Calculated properties

rhombohedral CuBiSe2 (#160) by PBE0 (remark: doubtful) -> calculated band gap 1.28 eV
CaHfN2 (I41/amd) by HSE06 -> calculated band gap 1.08 eV
tetragonal Ga2SbTe4 (#87) by LAK -> calculated band gap 0.00 eV
rhombohedral ZnGeIn4O8 (#160) by HISS -> calculated band gap 1.09 eV
CdAl2SeTe3 (P1), on the lattice of ZnAl2SeTe3 by HISS+SOC -> calculated band gap 2.71 eV
Sr5CdO6 (C2/m) by HSE06 -> calculated band gap 4.07 eV
monoclinic LaBiO2Se (#11), +3% uniaxial strain along [001] by DD-r2SCANH -> calculated band gap 3.34 eV
orthorhombic K2Li4BiAs (#25) by HSE06 -> calculated band gap 0.83 eV
trigonal Au4CuIn (#156) by PBEsol -> calculated band gap 0.00 eV
SiGe (P-3m1) by PBEsol (remark: doubtful: the gap is so narrow that the bands may be crossed or inverted) -> calculated band gap 0.05 eV; vs observed: Si0.5Ge0.5 (alloy, amorphous): optical gap 1.43 eV (film, hydrogenated a-Si,Ge:H, about 50 at.% Ge, magnetron sputtered, Tauc plot)
trigonal Rb2PbCl6 (#164), on the lattice of Cs2PbCl6 by HSE06 -> calculated band gap 2.73 eV
AgInGa4S4Se4 (P-42m), +1.5% shear strain between [110] and [001] by r2SCAN -> calculated band gap 0.78 eV
Mg2HgSeTe2 (Cm), on the lattice of Cd2HgSeTe2 by HSE06 -> calculated band gap 1.69 eV
trigonal LaYCu2O4 (#164) by HSE06 -> calculated band gap 3.90 eV
orthorhombic Ga5Al3Sb2As6 (#38) by HSE06 -> calculated band gap 1.19 eV
L-Mg2NF by SCAN -> calculated band gap 2.85 eV
Mn3N (P6322) by HSE06 (remark: not the ground state) -> calculated band gap 0.00 eV
tetragonal Rb2PdH2 (#139), on the lattice of Cs2PdH2 by HSE06 -> calculated band gap 1.66 eV
CrAlH6 (R-3) by mBJ -> calculated band gap 3.02 eV
rhombohedral ZnHOF (#160), started as R3m by LDA -> calculated band gap 2.85 eV; vs observed: ZnHOF (Pna21): optical gap 3.6 eV (298 K, direct transition assumed, UV-Vis Tauc plot)
ω-Nb, +3% uniaxial strain along [1-100] by HSE06 -> calculated band gap 0.00 eV; vs observed: unstrained Nb (phase not stated): band gap 0 eV (a metal, no gap)
trigonal LaMn2O6 (#162) by BEEF-vdW -> calculated band gap 0.00 eV
trigonal SrAl2C2 (#164) by M06 -> calculated band gap 1.93 eV
CoBa2I6 (C2/m) by M08-SO -> calculated band gap 4.53 eV